Computed values

the elementary step Mo(CO)$_2$* + * → Mo(CO)* + CO* on Mo(321) was studied in harmonic transition-state theory on optB88-vdW//rev-vdW-DF2 (remark: the same calculation in rev-vdW-DF2 missed its lab check on barriers; the saddle has no imaginary mode on a rigid slab), where its log10 of the forward rate coefficient in s⁻¹ at 200 °C equals 6.0, its log10 of the forward rate coefficient in s⁻¹ at 300 °C equals 7.2, its log10 of the forward rate coefficient in s⁻¹ at 400 °C equals 8.0 and its log₁₀(k_−1/s⁻¹), reverse step, per site with θ = 1 for each reacting adsorbate, T = 300 °C equals 9.2.

the reaction Ru(C2H5)Cp(CO)2* → Ru(CH3CH)Cp(CO)2* + H* on Ru(0001) precovered with 3.1 C2H5 per nm² (1.59 nm² cell) was studied in harmonic transition-state theory on optB88-vdW//rev-vdW-DF2 (remark: the same calculation in rev-vdW-DF2 missed its lab check on clean surfaces' barriers; the barrier may be too high, as the path starts above the reactants' lowest state; may be too fast, as any rise to the separated fragments isn't counted), where its log10 of the forward rate coefficient in s⁻¹ at 200 °C equals 7.5, its log10 of the forward rate coefficient in s⁻¹ at 300 °C equals 8.6, its log10 of the forward rate coefficient in s⁻¹ at 400 °C equals 9.3 and its log10 of the reactive sticking probability at 300 °C, assuming no blocking by the layer equals 0.0.